DFT results

Compound & System & Method & Remark & Infrared intensity lost (per cell, as that of one line of the same height) [km/mol] \\
\hline
amorphous SiO2 with 4.1 OH per nm² & loss peak (mostly the antisymmetric C-H stretch of CH2 bonded to two C) in the infrared difference spectrum (after less before, reacting groups only, field normal to the surface, 20 cm-1 line width) of the step O-H* + O-Si(nPr)Cl2* → (O)2Si(nPr)Cl* + HCl (earlier: Si(nPr)Cl3 binds at O-H and loses Cl as HCl), 1.5 nm² cell & r²SCAN+rVV10 & not checked against measurements; one small patch, and a learned potential made the glass; the product may have lower forms & 4.9 \\
AlN(10$\bar{1}$0) with 1 ML NH$_2$ atop surface Al and 1 ML H atop surface N (one per site) & loss peak (mostly the symmetric N-H stretch of weakly hydrogen-bonded NH2 bonded to Al) in the infrared difference spectrum (after less before, reacting groups only, field normal to the surface, 20 cm-1 line width) of the step N-H* + N-Hf(NH2)3* → (N)2Hf(NH2)2* + NH3 (earlier: HfCl4 binds at N-H and loses Cl as HCl, then NH3 replaces the grafted group's Cl with NH2, releasing HCl (three times)), in-plane cell area of 0.9 nm² & r²SCAN+rVV10 & not checked against measurements; the product may have lower forms & 10 \\